| Compound | Symmetry | Case | Method | Remark | Result |
|---|---|---|---|---|---|
| hexagonal lanthanum(III) oxide | P-3m1, No. 164 | substitutional copper on the lanthanum site, μ_tot(q = 0) = 0 μB, μ_tot(q = -1) = 1 μB | HSE06 hybrid DFT | it has rearranged away from the named sites; such barriers missed their lab check, and real ones can be far lower | classical capture barrier from the configuration-coordinate curves (electron capture at charge 0) 1.29 eV; Marcus capture barrier (electron capture at charge 0) 1.23 eV |
| monoclinic hafnium dioxide | P2_1/c, No. 14 | pair made of substitutional nitrogen on the oxygen site and a missing oxygen atom, at O sites with 3 Hf neighbors (average 2.08 Å) and 3 Hf neighbors (average 2.08 Å), spin moment 0 μB in the +3 charge state and 1 μB in the +2 charge state, with the +3 charge state in a metastable structure | HSE06 hybrid DFT | a lower electronic state was found; one charge is never the lowest (negative U); the carrier changes its orbital on the way; one vibration describes it poorly; from an extrapolated curve; such barriers missed their lab check, and real ones can be far lower | classical capture barrier from the configuration-coordinate curves (electron capture at charge +3) 0.01 eV |